Relaxed structures from a DFT study of randomly placed Br atoms on Ir sites in Ir (Fm-3m); 2.9 per 100 lattice sites

They can include metastable forms, forms that only their symmetry keeps from distorting, and reference structures, such as a clean host or a free molecule. Many lattices were held, and may come from another functional. Learned potentials proposed many of the starting structures, and made any amorphous part.

A periodic cell (6 Br and 202 Ir atoms), relaxed in PBEsol with the lattice free:
208
Lattice="3.8503 -9.6196 9.6207 3.8462 -7.6922 -11.5396 13.4544 5.7642 0.001" pbc="T T T"
Ir 5.726 -7.66 -9.571
Ir 11.564 -5.773 -9.632
Ir 9.615 -3.836 -9.599
Ir 13.421 -3.805 -9.621
Ir 17.338 -3.827 -9.596
Ir 15.378 -1.933 -9.613
Ir 7.679 -5.74 -9.532
Ir 5.759 -9.626 -7.656
Ir 3.84 -7.674 -7.672
Ir 11.546 -7.701 -7.665
Ir 5.775 -5.76 -7.692
Ir 9.625 -5.765 -7.677
Ir 7.698 -3.829 -7.677
Ir 11.535 -3.845 -7.687
Ir 15.373 -3.814 -7.651
Ir 13.451 -1.918 -7.693
Ir 15.378 0.007 -7.679
Ir 9.632 -9.631 -7.648
Ir 7.693 -7.661 -7.642
Ir 13.41 -5.781 -7.646
Ir 17.349 -5.797 -7.644
Ir 5.78 -11.546 -5.753
Ir 9.613 -11.541 -5.763
Ir 7.695 -9.622 -5.785
Ir 11.543 -9.622 -5.752
Ir 5.774 -7.699 -5.764
Ir 9.613 -7.697 -5.757
Ir 13.451 -7.701 -5.753
Ir 3.888 -5.761 -5.797
Ir 7.693 -5.763 -5.752
Ir 15.379 -5.784 -5.761
Ir 9.621 -3.853 -5.764
Ir 13.447 -3.86 -5.757
Ir 5.77 -3.844 -5.772
Ir 15.392 -1.958 -5.798
Ir 7.708 -1.941 -5.801
Ir 11.528 -1.929 -5.773
Ir 13.415 0.012 -5.806
Ir 17.31 -7.706 -5.748
Ir 11.529 -5.773 -5.748
Ir 17.307 -3.86 -5.742
Ir 5.759 -5.781 -3.85
Ir 3.857 -3.867 -3.892
Ir 7.697 -3.863 -3.854
Ir 5.809 -1.909 -3.899
Ir 9.616 -1.933 -3.851
Br 15.23 -0.136 -3.932
Ir 7.701 -0.045 -3.899
Ir 9.613 -13.45 -3.847
Ir 7.691 -11.537 -3.84
Ir 11.528 -11.532 -3.837
Ir 15.382 -11.541 -3.837
Ir 5.781 -9.63 -3.838
Ir 9.616 -9.622 -3.839
Ir 13.453 -9.619 -3.842
Ir 17.304 -9.619 -3.834
Ir 3.889 -7.725 -3.826
Ir 7.694 -7.702 -3.844
Ir 11.534 -7.699 -3.834
Ir 15.381 -7.699 -3.837
Ir 19.229 -7.704 -3.833
Ir 9.619 -5.779 -3.843
Ir 13.462 -5.78 -3.837
Ir 17.302 -5.783 -3.835
Ir 11.524 -3.86 -3.836
Ir 15.39 -3.847 -3.845
Ir 13.413 -1.981 -3.834
Ir 11.546 -0.013 -3.843
Ir 13.399 1.961 -3.846
Ir 5.83 -0.014 -1.975
Ir 7.698 -17.291 -1.91
Ir 9.581 -15.348 -1.892
Ir 7.694 -13.45 -1.916
Ir 11.539 -13.469 -1.906
Ir 15.379 -13.416 -1.867
Ir 5.776 -11.545 -1.917
Ir 9.617 -11.539 -1.915
Ir 13.455 -11.53 -1.911
Ir 17.309 -11.527 -1.913
Ir 7.697 -9.621 -1.918
Ir 11.538 -9.619 -1.914
Ir 15.382 -9.614 -1.918
Ir 19.228 -9.617 -1.913
Ir 5.777 -7.707 -1.919
Ir 9.614 -7.702 -1.919
Ir 13.46 -7.697 -1.917
Ir 17.305 -7.697 -1.914
Ir 3.879 -5.781 -1.907
Ir 7.701 -5.794 -1.921
Ir 11.533 -5.786 -1.92
Ir 15.382 -5.779 -1.917
Ir 1.879 -3.876 -1.928
Ir 5.834 -3.897 -1.939
Ir 9.607 -3.86 -1.923
Ir 13.453 -3.867 -1.916
Ir 17.308 -3.865 -1.916
Ir 11.529 -1.963 -1.922
Ir 15.383 -1.977 -1.88
Ir 7.695 -1.9 -1.94
Ir 9.643 -0.047 -1.92
Ir 13.409 -0.014 -1.877
Ir 11.503 1.918 -1.892
Ir 13.448 3.847 -1.935
Br 3.848 -2.274 -1.783
Br 3.858 0.283 -0.362
Ir 7.685 -15.371 0.01
Ir 9.618 -13.449 0.013
Ir 7.698 -11.536 0.005
Ir 11.54 -11.54 0.007
Ir 15.377 -11.518 0.017
Ir 5.771 -9.624 0.006
Ir 9.622 -9.622 0.004
Ir 13.463 -9.621 0.006
Ir 17.315 -9.615 0.008
Ir 3.851 -7.705 0.005
Ir 7.697 -7.71 0
Ir 11.539 -7.7 0.001
Ir 15.382 -7.695 -0.001
Ir 19.228 -7.697 0.008
Ir 5.787 -5.801 0.019
Ir 9.618 -5.78 0
Ir 13.457 -5.78 0.002
Ir 17.306 -5.779 0.002
Ir 7.719 -3.88 0.003
Ir 11.527 -3.865 0.006
Ir 15.379 -3.871 0.01
Ir 5.901 -1.961 0.007
Ir 13.449 -1.954 0.004
Ir 1.79 -1.938 0.011
Ir 9.61 -1.943 0.002
Ir 7.688 -0.026 0.037
Ir 11.519 -0.038 -0.013
Ir 15.367 -0.04 -0.011
Ir 9.625 1.901 0.022
Ir 13.441 1.891 -0.015
Ir 11.538 3.883 -0.029
Ir 3.842 -3.969 0.054
Ir 5.779 1.946 0.07
Br 3.882 -1.766 1.647
Ir 7.693 -13.456 1.926
Ir 5.77 -11.527 1.914
Ir 9.614 -11.539 1.928
Ir 13.465 -11.541 1.937
Ir 7.695 -9.621 1.92
Ir 11.543 -9.615 1.921
Ir 15.378 -9.619 1.914
Ir 5.769 -7.704 1.93
Ir 9.617 -7.694 1.921
Ir 13.458 -7.695 1.919
Ir 17.299 -7.694 1.92
Ir 7.701 -5.798 1.924
Ir 11.539 -5.779 1.921
Ir 15.383 -5.773 1.925
Ir 1.869 -3.895 1.938
Ir 9.618 -3.858 1.927
Ir 13.452 -3.858 1.925
Ir 17.298 -3.848 1.925
Ir 15.385 -1.951 1.93
Ir 11.536 -1.915 1.922
Ir 13.476 -0.067 1.916
Ir 9.585 -0.048 1.921
Ir 3.84 -5.777 1.954
Ir 5.808 -3.892 1.95
Ir 7.679 -1.957 1.963
Ir 5.824 0.021 1.981
Br 11.565 1.991 2.18
Ir 5.777 -13.417 3.809
Ir 5.768 -9.62 3.843
Ir 9.618 -9.62 3.832
Ir 13.472 -9.618 3.84
Ir 7.687 -7.691 3.828
Ir 15.378 -7.695 3.838
Ir 9.617 -5.766 3.835
Ir 13.46 -5.771 3.836
Ir 17.291 -5.775 3.835
Ir 7.696 -3.846 3.847
Ir 11.537 -3.842 3.839
Ir 15.375 -3.849 3.845
Ir 7.697 -11.533 3.864
Ir 3.846 -7.704 3.855
Ir 11.543 -7.703 3.855
Ir 5.765 -5.772 3.851
Ir 3.841 -3.88 3.884
Ir 9.613 -1.937 3.856
Ir 13.455 -1.936 3.856
Ir 11.528 -0.059 3.895
Ir 15.382 -0.022 3.862
Ir 5.74 -11.547 5.733
Ir 7.691 -9.599 5.737
Ir 9.591 -7.693 5.705
Ir 13.503 -7.717 5.738
Ir 7.688 -5.75 5.749
Ir 11.537 -5.725 5.72
Ir 5.764 -7.688 5.753
Ir 3.847 -5.779 5.78
Ir 15.375 -5.757 5.77
Ir 17.293 -3.851 5.76
Ir 9.613 -3.843 5.772
Ir 13.467 -3.844 5.769
Ir 11.537 -1.936 5.79
Ir 15.378 -1.935 5.781
Ir 5.701 -9.607 7.647
Ir 7.717 -7.613 7.596
Br 11.605 -7.475 7.578
Ir 3.842 -7.668 7.687
Ir 9.58 -5.714 7.703
Ir 13.498 -5.731 7.712
Ir 15.388 -3.829 7.695

A periodic cell (6 Br and 202 Ir atoms), relaxed in PBEsol with the lattice free:
208
Lattice="3.8416 -7.6962 -11.542 -11.5418 3.8449 -7.6983 7.6891 11.536 -3.84" pbc="T T T"
Ir -1.948 3.858 -21.15
Ir -0.013 5.766 -21.15
Ir -5.792 -1.916 -19.234
Ir -3.858 -0.001 -19.233
Ir -1.957 1.922 -19.22
Ir -3.864 3.843 -19.235
Ir -0.02 3.844 -19.228
Ir -1.942 5.763 -19.237
Ir 1.896 5.775 -19.215
Ir -0.023 7.687 -19.237
Ir -5.787 -3.85 -17.315
Ir -7.708 -1.932 -17.318
Ir -3.867 -1.92 -17.304
Ir -5.784 -0.004 -17.314
Ir -1.938 -0.01 -17.298
Ir 1.921 0.005 -17.3
Ir -3.858 1.911 -17.318
Ir -0.021 1.923 -17.3
Ir 3.848 1.926 -17.29
Ir -1.945 3.839 -17.315
Ir 1.915 3.841 -17.308
Ir 5.766 3.845 -17.298
Ir -3.866 5.755 -17.319
Ir -0.02 5.757 -17.327
Ir 3.846 5.765 -17.311
Ir -1.958 7.687 -17.331
Ir 1.897 7.675 -17.302
Ir -0.04 9.602 -17.328
Ir -3.856 -3.856 -15.391
Ir -0.001 -3.842 -15.375
Ir -5.789 -1.933 -15.402
Ir -1.93 -1.919 -15.385
Ir 1.924 -1.914 -15.376
Ir -7.717 -0.005 -15.408
Ir -3.864 -0.003 -15.381
Ir 0.007 0.002 -15.394
Ir 3.844 0 -15.379
Ir -5.791 1.917 -15.405
Ir -1.933 1.929 -15.396
Ir 1.92 1.92 -15.384
Ir 5.763 1.921 -15.376
Ir -3.871 3.842 -15.408
Ir -0.007 3.833 -15.394
Ir 3.842 3.841 -15.383
Ir 7.694 3.833 -15.377
Ir 11.527 3.843 -15.376
Ir -1.938 5.747 -15.408
Ir 1.904 5.72 -15.424
Ir 5.777 5.756 -15.393
Ir -3.865 7.68 -15.4
Ir -0.074 7.662 -15.443
Ir 3.879 7.697 -15.427
Ir -1.948 9.618 -15.374
Ir 1.835 9.598 -15.428
Br 2.126 7.769 -13.575
Ir -0.013 -5.769 -13.453
Ir -1.918 -3.85 -13.471
Ir 1.923 -3.842 -13.455
Ir -3.861 -1.965 -13.511
Ir 0.005 -1.923 -13.464
Ir 7.685 -1.922 -13.456
Ir -5.836 0.007 -13.523
Ir -1.884 -0.004 -13.507
Ir 1.917 0.004 -13.458
Ir 5.768 -0.001 -13.458
Ir -7.708 1.917 -13.477
Ir 0.003 1.924 -13.465
Ir 3.841 1.92 -13.462
Ir 7.682 1.921 -13.456
Ir -3.862 1.961 -13.509
Ir -5.791 3.844 -13.478
Ir -1.943 3.824 -13.488
Ir 5.768 3.835 -13.465
Ir 9.606 3.842 -13.46
Ir 1.916 3.859 -13.465
Ir -3.872 5.745 -13.481
Ir -0.029 5.721 -13.482
Ir 3.876 5.725 -13.452
Ir 7.685 5.761 -13.459
Ir -1.92 7.617 -13.525
Ir -5.794 7.684 -13.482
Ir 5.755 7.676 -13.456
Ir -3.896 9.63 -13.499
Ir -0.039 9.657 -13.478
Ir -1.956 11.59 -13.501
Ir 3.842 -1.911 -13.449
Br -3.842 -0.029 -11.74
Ir -7.695 0.003 -11.558
Ir -9.633 1.926 -11.558
Ir -3.856 3.825 -11.551
Ir -7.712 3.857 -11.555
Ir -1.933 5.733 -11.587
Ir -5.793 5.767 -11.562
Ir -3.922 7.657 -11.575
Br -1.887 9.31 -11.638
Ir 1.913 -5.769 -11.541
Ir 0.008 -3.858 -11.539
Ir 3.844 -3.853 -11.539
Ir -1.871 -1.958 -11.535
Ir 1.916 -1.924 -11.541
Ir 5.762 -1.928 -11.537
Ir -0.017 0.005 -11.538
Ir 3.844 -0.009 -11.547
Ir 1.923 1.919 -11.543
Ir 5.763 1.919 -11.538
Ir -5.819 1.951 -11.522
Ir -1.883 1.961 -11.537
Ir 0.009 3.845 -11.543
Ir 3.85 3.836 -11.545
Ir 7.684 3.842 -11.533
Ir 1.92 5.723 -11.509
Ir 5.776 5.754 -11.536
Ir 9.598 5.764 -11.543
Ir 0.044 7.632 -11.535
Ir 3.884 7.673 -11.48
Ir 7.68 7.687 -11.536
Ir -5.761 9.625 -11.535
Ir 1.88 9.694 -11.487
Ir -0.022 11.547 -11.506
Ir -3.879 11.57 -11.536
Ir -1.914 13.432 -11.525
Ir -7.747 1.928 -9.653
Ir -3.815 1.934 -9.656
Ir -5.808 3.888 -9.66
Ir 1.923 -3.855 -9.618
Ir -3.809 -1.913 -9.57
Ir 0.005 -1.939 -9.625
Ir 3.838 -1.923 -9.624
Ir -5.814 -0.051 -9.628
Ir -1.884 -0.008 -9.59
Ir 1.924 -0.005 -9.626
Ir 5.757 -0.003 -9.62
Ir -0.001 1.926 -9.599
Ir 3.848 1.92 -9.633
Ir 1.946 3.828 -9.612
Ir 5.764 3.838 -9.617
Ir -9.629 3.851 -9.609
Ir -1.919 3.878 -9.631
Ir -3.888 5.74 -9.643
Ir 0.041 5.738 -9.628
Ir -7.701 5.78 -9.605
Ir 3.853 5.767 -9.611
Ir 7.682 5.765 -9.613
Ir -5.77 7.692 -9.619
Ir 1.91 7.691 -9.638
Ir 5.775 7.691 -9.601
Ir 9.599 7.684 -9.616
Ir 3.837 9.605 -9.6
Ir -3.929 9.667 -9.593
Ir 0.068 9.667 -9.565
Ir 1.936 11.542 -9.555
Ir -1.935 11.553 -9.594
Ir -0.04 13.467 -9.576
Br -2.007 7.626 -9.279
Br -5.632 2.022 -7.834
Ir -1.907 -1.936 -7.684
Ir 1.92 -1.938 -7.705
Ir -3.812 -0.034 -7.705
Ir 0.009 -0.043 -7.72
Ir 3.845 -0.007 -7.702
Ir -1.978 1.935 -7.719
Ir 1.97 1.934 -7.739
Ir 5.755 1.916 -7.698
Ir 3.855 3.847 -7.687
Ir -7.744 3.875 -7.678
Ir -3.82 3.89 -7.66
Ir 0.002 3.874 -7.717
Ir -5.799 5.749 -7.689
Ir 1.931 5.768 -7.688
Ir 5.757 5.766 -7.7
Ir 3.842 7.689 -7.687
Ir 7.674 7.693 -7.698
Ir 1.94 9.607 -7.657
Ir 5.763 9.611 -7.676
Ir -1.922 9.68 -7.656
Ir -0.002 11.55 -7.676
Ir 3.849 11.539 -7.667
Ir -1.903 5.721 -7.626
Ir -3.913 7.695 -7.645
Ir 0.052 7.695 -7.645
Br 0.079 1.856 -5.899
Ir -0.002 -1.91 -5.758
Ir -1.954 -0.036 -5.75
Ir 1.949 -0.047 -5.767
Ir 3.82 1.923 -5.768
Ir 1.96 3.888 -5.752
Ir -3.862 5.775 -5.751
Ir 3.857 5.78 -5.762
Ir 1.931 7.697 -5.754
Ir 5.759 7.691 -5.757
Ir 3.846 9.614 -5.758
Ir 5.765 11.534 -5.752
Ir -3.787 1.916 -5.713
Ir -5.784 3.879 -5.727
Ir -1.942 3.881 -5.734
Ir 0.019 5.75 -5.741
Ir 7.687 9.608 -5.748
Ir -5.769 1.924 -3.863
Ir -0.012 -0.023 -3.8
Ir -1.937 1.93 -3.798
Ir 1.953 1.929 -3.801
Ir 0 3.88 -3.802
Ir 3.847 3.858 -3.837
Ir 1.928 5.775 -3.833
Ir 3.844 7.696 -3.837
Ir 5.757 9.626 -3.835
Ir -0.009 1.926 -1.941
Ir 1.921 3.85 -1.912

A periodic cell (6 Br and 202 Ir atoms), relaxed in PBEsol with the lattice free:
208
Lattice="0.0027 11.5379 -7.6952 0.0002 -7.6915 -11.542 -15.3905 -0.0024 0.0019" pbc="T T T"
Br -1.86 3.737 -17.446
Ir -15.363 1.89 -17.295
Ir -11.553 1.907 -17.309
Ir -7.676 1.945 -17.314
Ir -3.874 1.878 -17.304
Ir -13.482 3.846 -17.309
Ir -9.666 3.802 -17.318
Ir -5.701 3.815 -17.311
Ir -13.498 -1.937 -15.353
Ir -9.588 -1.932 -15.358
Ir -7.686 -0.006 -15.384
Ir -3.845 -0.012 -15.388
Ir -0.003 -0.01 -15.387
Ir -13.469 1.924 -15.381
Ir -9.618 1.916 -15.391
Ir -5.761 1.912 -15.387
Ir -11.556 3.845 -15.386
Ir -3.86 3.845 -15.355
Ir -13.484 5.762 -15.394
Ir -5.697 5.794 -15.355
Ir -1.909 5.792 -15.355
Ir -11.543 0.03 -15.342
Ir -1.924 1.883 -15.343
Ir -7.68 3.812 -15.349
Ir -15.363 3.86 -15.349
Ir -9.681 5.796 -15.308
Ir -13.474 -3.847 -13.467
Ir -9.621 -3.847 -13.475
Ir -5.764 -3.842 -13.48
Ir -1.919 -3.834 -13.483
Ir -11.544 -1.926 -13.488
Ir -7.683 -1.904 -13.467
Ir -3.844 -1.918 -13.469
Ir -13.473 -0.003 -13.464
Ir -9.621 0.001 -13.464
Ir -5.757 0.001 -13.471
Ir -1.918 -0.008 -13.458
Ir -11.552 1.922 -13.461
Ir -7.689 1.908 -13.468
Ir -3.835 1.919 -13.466
Ir -0.001 1.92 -13.466
Ir -13.474 3.839 -13.45
Ir -9.629 3.803 -13.496
Ir -1.917 3.844 -13.481
Ir -11.596 5.776 -13.476
Ir -7.655 5.759 -13.509
Ir 0.002 5.771 -13.455
Ir -0.005 -1.922 -13.45
Ir -5.757 3.832 -13.449
Ir -3.822 5.764 -13.444
Ir -9.649 7.676 -13.425
Ir -5.734 7.654 -13.408
Ir -9.659 -5.76 -11.584
Ir -5.73 -5.76 -11.588
Ir -1.923 -5.717 -11.584
Ir -11.559 -3.842 -11.557
Ir -7.689 -3.811 -11.598
Ir -3.833 -3.837 -11.554
Ir -13.482 -1.923 -11.559
Ir -1.903 -1.916 -11.561
Ir -7.691 0.018 -11.56
Ir -11.598 3.806 -11.557
Ir -7.644 3.803 -11.557
Ir -13.464 -5.766 -11.541
Ir 0.002 -3.848 -11.54
Ir -9.643 -1.92 -11.545
Ir -5.748 -1.914 -11.548
Ir -11.554 0.008 -11.546
Ir -3.835 0.009 -11.545
Ir 0.002 0.012 -11.538
Ir -13.485 1.911 -11.536
Ir -9.617 1.94 -11.546
Ir -5.753 1.923 -11.549
Ir -1.92 1.925 -11.537
Ir -3.832 3.845 -11.542
Ir -0.004 3.843 -11.538
Ir -13.45 5.774 -11.538
Ir -5.783 5.76 -11.524
Ir -1.919 5.768 -11.537
Ir -15.386 7.689 -11.536
Ir -11.587 7.725 -11.536
Ir -7.654 7.729 -11.525
Ir -3.835 7.691 -11.534
Br -9.554 5.613 -11.402
Ir -9.683 -3.848 -9.657
Ir -5.722 -3.846 -9.669
Ir -11.606 -1.917 -9.654
Ir -7.679 -1.935 -9.742
Ir -3.793 -1.907 -9.65
Ir -9.64 0.035 -9.655
Ir -5.741 0.042 -9.652
Br -7.779 -5.941 -9.588
Ir -11.537 -5.769 -9.616
Ir -15.357 -5.733 -9.608
Ir -3.884 -5.738 -9.615
Ir -1.918 -3.864 -9.616
Ir -13.467 -3.835 -9.619
Ir -0.003 -1.923 -9.617
Ir -13.474 -0.008 -9.616
Ir -1.924 -0.006 -9.615
Ir -11.554 1.907 -9.626
Ir -7.685 1.922 -9.613
Ir -3.839 1.928 -9.617
Ir -0.005 1.923 -9.62
Ir -13.477 3.846 -9.617
Ir -9.624 3.801 -9.579
Ir -5.756 3.843 -9.611
Ir -1.923 3.849 -9.619
Ir -11.581 5.771 -9.558
Ir -7.64 5.777 -9.578
Ir -3.841 5.761 -9.613
Ir -0.01 5.769 -9.627
Ir -13.478 7.692 -9.618
Ir -9.618 7.736 -9.588
Ir -5.754 7.691 -9.614
Ir -1.921 7.678 -9.623
Ir -11.545 9.627 -9.629
Ir -7.689 9.617 -9.623
Ir -3.845 9.613 -9.627
Ir 0 9.617 -9.634
Br -9.365 -1.909 -7.837
Ir -11.593 -3.864 -7.683
Ir -3.798 -3.859 -7.688
Ir -0.001 -3.836 -7.693
Br -6.033 -2.027 -7.743
Ir -13.453 -1.916 -7.685
Ir -1.94 -1.916 -7.688
Ir -11.579 0.016 -7.682
Ir -3.821 0.015 -7.687
Ir -0.003 0.003 -7.697
Ir -7.682 0.102 -7.672
Ir -13.481 1.925 -7.694
Ir -9.637 1.9 -7.682
Ir -5.744 1.91 -7.691
Ir -1.917 1.934 -7.698
Ir -11.549 3.794 -7.714
Ir -7.683 3.833 -7.68
Ir -3.843 3.842 -7.688
Ir -0.01 3.83 -7.694
Ir -13.517 5.752 -7.721
Ir -9.583 5.76 -7.74
Ir -5.76 5.764 -7.683
Ir -1.923 5.767 -7.691
Ir -11.544 7.741 -7.739
Ir -7.684 7.698 -7.692
Ir -3.845 7.682 -7.697
Ir -0.005 7.686 -7.697
Ir -13.468 9.621 -7.697
Ir -9.616 9.625 -7.694
Ir -5.764 9.604 -7.7
Ir -1.927 9.566 -7.746
Ir -7.703 -3.923 -7.639
Ir -13.481 -3.837 -5.765
Ir -1.916 -3.831 -5.756
Ir -0.001 -1.915 -5.771
Ir -13.474 0.005 -5.772
Ir -1.917 0.012 -5.773
Ir -11.552 1.947 -5.76
Ir -7.681 1.93 -5.755
Ir -3.837 1.931 -5.763
Ir -0.013 1.916 -5.764
Ir -13.5 3.813 -5.768
Ir -9.594 3.817 -5.766
Ir -5.765 3.848 -5.766
Ir -1.92 3.852 -5.77
Ir -15.375 5.764 -5.773
Ir -7.709 5.766 -5.774
Ir -3.845 5.769 -5.775
Br -11.541 5.927 -5.834
Ir -13.496 7.716 -5.765
Ir -9.571 7.734 -5.761
Ir -5.779 7.682 -5.772
Ir -1.927 7.706 -5.767
Ir -11.574 -1.917 -5.746
Ir -7.698 -1.898 -5.651
Ir -3.813 -1.913 -5.747
Ir -9.637 0.038 -5.724
Ir -5.753 0.048 -5.728
Ir -9.642 -1.945 -3.86
Ir -5.735 -1.911 -3.852
Ir -3.842 3.86 -3.853
Ir -5.769 5.771 -3.851
Ir -1.919 5.766 -3.852
Ir -13.493 -1.91 -3.837
Ir -1.913 -1.923 -3.843
Ir -11.55 0.001 -3.842
Ir -7.691 0.005 -3.83
Ir -3.84 0.001 -3.843
Ir -0.001 0.002 -3.846
Ir -13.466 1.924 -3.846
Ir -9.616 1.934 -3.833
Ir -5.769 1.942 -3.833
Ir -1.925 1.925 -3.844
Ir -11.548 3.82 -3.82
Ir -0.002 3.849 -3.85
Ir -7.692 3.853 -3.845
Ir -13.469 0.003 -1.926
Ir -9.621 0.006 -1.921
Ir -5.772 0.008 -1.929
Ir -1.923 0.008 -1.909
Ir -15.387 1.927 -1.931
Ir -11.559 1.914 -1.924
Ir -7.695 1.932 -1.904
Ir -3.831 1.935 -1.945
Ir -15.355 0.012 -0.037
Ir -11.558 0.002 -0.004
Ir -7.683 -0.026 -0.043
Ir -3.874 0.006 -0.042
